Calculated properties

We ran rev-vdW-DF2 on a sheet of Mo2ReS4Se2 [Cm] (1 layer) and found that its density of states within about 0.2 eV of the Fermi level is 0.776 states/eV per atom.

We ran r2SCAN on Zr4Sn2CN [#164] and found that its density of states within about 0.2 eV of the Fermi level is 0.387 states/eV per atom.